Computed values

compound & symmetry & system & method & remark & result \\
\hline
gas-phase dissociation SiEtF3⁻ → SiF3 + C2H5⁻ & - & - & ωB97M-V//ωB97X-D3(BJ) & not checked against measurements; the ion is at best metastable; a dipole-bound anion wouldn't show in this basis & dissociation energy D_0 3.55 eV \\
pristine TiN (100) facet & - & Mo atom (in F5Mo; bonded to 5 F, and to N of the surface) of the adsorbed product of the step MoF6 → MoF5* + F*, coverage 0.86 per nm² & RPBE ΔSCF on r²SCAN+rVV10 geometries & not checked against measurements; the program warned about the relaxation's electronic state; may be in another magnetic state; the product may have lower forms; less sure for a transition metal in a compound & Mo 3d5/2 binding energy shift relative to Mo bonded to 6 F in gas-phase MoF6, with the work function of the adsorbate-free surface added -11.49 eV \\
the reaction H2O* + Cl* → HCl* + OH* on Si-terminated tetragonal MoSi2(112) & - & - & RPBE//rev-vdW-DF2 & not checked against measurements & energy change of the surface reaction, each species adsorbed on its own 0.31 eV \\
AlN & P63mc, no. 186 & ordered alloy with gallium at a site fraction x = 1/4 on the aluminum sublattice, wurtzite structure, neutral Al3GaN4 cell of symmetry P3m1, Ga fills whole (0001) planes, in shear on (10-10) along [-12-10], other stresses relaxed & DFT (r2SCAN) & - & ΔV/V0 at shear strain γ = 1.4% 0.0 %; ΔV/V0 at shear strain γ = 3.5% 0.0 %; ΔV/V0 at shear strain γ = 7% -0.1 %; ΔV/V0 at shear strain γ = 10.5% -0.3 %; ΔV/V0 at shear strain γ = 14% -0.6 %; ΔV/V0 at shear strain γ = 17.5% -1.1 % \\
an O vacancy near the interface of amorphous SiO2 on amorphous InGaZnO4 (model 2) & - & 0.4 Å into the amorphous SiO2 from interface 1, total charge +1, reaction: H in the O vacancy → the vacancy + H on a nearby anion & HISS & one path at one site in one model; an end point may not be fully relaxed; may include a change elsewhere in the stack; the products have a lower arrangement; not checked against measurements & reaction energy (negative = exothermic) 2.44 eV \\
interstitial H in amorphous In-Ga oxide (In:Ga = 2:1) & - & 180-atom sample no. 6 & HISS + transition-state theory with r²SCAN prefactors & a learned potential made the glass; the activation energy is too high, to judge by measurements & activation energy for defect diffusion (charge +1, 100–400 °C) 1.52 eV; log10 of the diffusion pre-exponential factor D0 in cm²/s, charge state +1, 100 to 400 °C -1.1 \\
low quartz (SiO2) & - & vacant O site complexed with an As dopant on a Si site (VO–AsSi), charge 0, spin 1/2, about C1 symmetry, nucleus: O with 1 Si at 1.62 Å and 1 As at 1.77 Å, 3.42 Å from the atom with the most spin & hybrid DFT (HSE06) & - & atomic p spin population ρp (PAW sphere) 0.001 electrons \\
a parallel bilayer of WS2 midway between AbA BcB and AbA CaC stacking & - & at +1% biaxial strain, sites lettered from the bottom, anions in capitals & optB86b-vdW & not checked against measurements; sensitive to the choice of valence shells & ΔE_tot w.r.t. AbA BcB stacking 15.16 meV per unit cell; d_int (distance between the layers' facing atomic planes) 3.172 Å \\